* beta-gallium oxide (C2/m, #12), In on the Ga site (In_Ga), charge 0, on the Ga site with 6 O at 1.94 to 2.07 Å: r²SCAN Bader charge of Ga (one atom 3.4 Å from the defect's centre) 1.91 e, Bader charge of O (one atom 3.5 Å from the defect's centre) -1.30 e, Bader charge of O (one atom 3.6 Å from the defect's centre) -1.30 e, Bader charge of Ga (one atom 4.6 Å from the defect's centre) 2.00 e
* cubic Al3Sc (scandium trialuminide) (Pm-3m, #221), Ga on the Al site (Ga_Al): r²SCAN Bader charge of Ga -1.06 e, magnetic moment of Ga 0.0 μB, relaxation volume -0.8 Å³, shortest Ga-Sc distance 2.87 Å, shortest Ga-Al distance 2.90 Å
* monoclinic InGaZnO4 (IGZO) (P2/m, #10), native Ga interstitial (Ga_i), Ga and Zn ordered in rows, charge +1, on the In site with 6 O at 2.15 to 2.21 Å, atom: Ga with 4 O at 1.91 to 1.99 Å and 1 In at 2.39 Å, part of the defect: r²SCAN (remark: metastable, as the same atoms form a lower defect) Bader charge of Ga (ground state) 1.45 e, change in the Bader charge of Ga (from the perfect crystal) -0.48 e
* wurtzite gallium nitride, N–N complex (N_i–N_i), charge 0: r²SCAN Bader charge of Ga (one atom 2.5 Å from the defect's centre, the higher in value of 2 sorts there) 1.68 e, Bader charge of N (one atom 2.5 Å from the defect's centre) -1.59 e, Bader charge of N (mean over 2 atoms 2.6 Å from the defect's centre) -1.56 e, Bader charge of Ga (mean over 2 atoms 2.9 Å from the defect's centre) 1.64 e, Bader charge of N (mean over 2 atoms 3.1 Å from the defect's centre) -1.60 e, Bader charge of Ga (one atom 3.3 Å from the defect's centre) 1.62 e
* TMS-functionalized α-cristobalite SiO2(101) with 2.4 O-TMS and 2.4 OH per nm², Ga atom (bonded to 3 C, and to O of the surface) of intact adsorbed GaMe3, coverage 0.61 per nm²: r2SCAN on r2SCAN+rVV10 geometries (remark: one of several forms of this termination) Bader charge of Ga (ground state) 1.31 e, Bader charge of Ga (with the core hole, counting its charge) 1.59 e, adsorbate's gain of Bader electrons with the core hole (which overstates the charge transfer) 0.14
* CuAu-type InGaAs2, Si on the In site (Si_In), In and Ga in alternate (001) planes (the real alloy is mostly random), charge +1, atom: Ga with 4 As at 2.46 to 2.55 Å, 4.1 Å from the defect: r²SCAN Bader charge of Ga (ground state) 0.68 e, change in the Bader charge of Ga (from the perfect crystal) 0.00 e
* an extra Ga atom in borosilicate glass with four B to 15 Si, charge +1, mean over cells: r²SCAN (remark: the glass is a bond-switching model) Bader charge of Ga (at the start of migration) 0.88 e, net spin moment (at the start of migration) 0 μB, distance from Ga to its nearest atom (at the start of migration) 2.50 Å, strain energy of the glass (at the start of migration) 0.31 eV
* bixbyite indium oxide (Ia-3, #206), Ga–O complex (Ga_In–O_i), charge 0, on the In site with 6 O at 2.13 to 2.23 Å, atom: Ga with 6 O at 1.91 to 2.24 Å, part of the defect: r²SCAN Bader charge of Ga (ground state) 1.96 e